Computed values

At the SOGGA level, PtCo5Al6 in Cmmm (pressurized to 4 GPa) shows a density of states within about 0.4 eV of the Fermi level of 0.499 states/eV per atom, a spin polarisation near the Fermi level of 20.07 % and a largest spin moment on one atom of 0.302 μB. At the DFT-LDA level, Ti3AuIn2 in P4/mmm (-1.5% (001) biaxial strain) shows a density of states within about 0.2 eV of the Fermi level of 0.996 states/eV per atom. At the DFT-LDA level, HgZn3S4 in Amm2 (Ima2-type ordering) (remark: doubtful: it includes the strain energy of another functional's geometry) shows an energy relative to the P-43m order of 9.558 meV/atom. According to r2SCAN meta-GGA, GaAl4N2As3 in I-4m2 has a volume of 17 Å³ per atom. At the r2SCAN meta-GGA level, Zr4N2O5 in I4cm (-1% (110) biaxial strain) shows a calculated smallest direct gap of 2.879 eV. At the HSE06 hybrid DFT level, Al5Cd in Pmma (remark: doubtful: the k-mesh, or the interpolation on it, may be too coarse) shows a density of states within about 0.4 eV of the Fermi level of 0.327 states/eV per atom. According to r2SCAN meta-GGA, SrSbVO5 in P-1 has a volume of 16 Å³ per atom. At the DFT (PBEsol) level, NbVCo6 in P-6m2 shows a density of states within about 0.2 eV of the Fermi level of 0.934 states/eV per atom. According to HSE06 hybrid DFT, YCu2Sn2 in P4/nmm has a volume of 20 Å³ per atom. At the r2SCAN meta-GGA level, Sc4In3N7 in I4/mmm (-0.5% biaxial strain in the (001) plane) shows a lattice constant a of 3.219 Å, a lattice constant c of 32.26 Å, a density of 6.184 g/cm³, a mean distance to the nearest neighbour of 2.241 Å, a shortest distance from Sc to its first shell of neighbours of 2.215 Å and a longest distance from Sc to its first shell of neighbours of 2.311 Å. According to SevenNet-l3i5 (machine-learned potential), Ru3PtNiAl5 in P4mm has an elastic constant C44 of 35.48 GPa, a Poisson's ratio (Hill average) of 0.383, a longitudinal speed of sound in a polycrystal of 5.365 km/s, a transverse speed of sound in a polycrystal of 2.339 km/s and an elastic Debye temperature of 329.8 K. According to DFT (PBEsol), SrCaMg2Zn2Ge4 in C222 (under uniaxial strain of +1% in the [001] direction) has a volume of 21 Å³ per atom. At the HSE06 hybrid DFT level, Sn3Se2Te4 in P-6m2 (lattice parameters set to Mo3Se2Te4 values) shows a calculated band gap of 0.0 eV. According to HISS, hexagonal strontium nickelate (under uniaxial strain of +1.5% in the [1-100] direction) has a calculated band gap of 3.7 eV. At the r2SCAN meta-GGA level, Mo3Ir2Cu3 in R32 shows a density of states within about 0.2 eV of the Fermi level of 0.682 states/eV per atom. At the DFT (PBEsol) level, TaRuCuPt in Pmmm shows a formation energy of -0.4 eV per atom.